We ran HSE on a two-dimensional crystal of ordered In0.5Ga0.5Se (+0.75% in-plane biaxial strain) (remark: doubtful) and found that its ionization energy is 6.4 eV. When P-aurous bromide ((001)-plane biaxial strain: -1.6%) is calculated with PBE0@PBE, the calculated smallest direct gap is 3.067 eV. We ran PBE+D3 on ordered InSe0.75S0.25 (P3m1, No. 156) and found that its hole mass (harmonic mean over directions) is 0.143 m_e. We ran PW91 on SnSi3Ge4 (Pm) (remark: doubtful: it includes the strain energy of another functional's geometry) and found that its energy relative to the Cm order with 42% unlike pairs is -5.608 meV/atom. When In4NP3 (R3m, No. 160) is calculated with GGA-PBE, the volume is 24 Å³/atom. When Sn4PdCo (P4/mmm, No. 123) is calculated with GGA-PBEsol, the volume is 21 Å³/atom. When Fe5Co3Mn2 (P4/mmm) is calculated with LDA, the density of states within about 0.2 eV of the Fermi level is 1.182 states/eV per atom, the spin polarisation near the Fermi level is -8.95 % and the largest spin moment on one atom is 2.585 μB. When W2VN3 (R32, No. 155) (58% unlike-species pairs, R32 ordering) is calculated with PET-OMAD-S (machine-learned potential), the elastic constant C44 is 149.1 GPa, the highest zone-centre vibration of the computed cell is 597.6 cm⁻¹ and the energy relative to the R32 order with 67% unlike pairs is 7.619 meV/atom.